Simulation summary

At the DFT-PBEsol level, grain boundary diffusion of Au along the Σ5 (210)[001] symmetric tilt grain boundary in fcc Cu (remark: the same calculation in r2SCAN missed its lab check) shows an Au_Cu–V_Cu pair migration barrier along [001] of 1.06 eV, an Au_Cu–V_Cu pair migration barrier along [1-20] of 1.06 eV, a gold interstitial or interstitialcy migration barrier in the [001] direction of 1.31 eV and a gold interstitial or interstitialcy migration barrier in the [1-20] direction of 1.53 eV.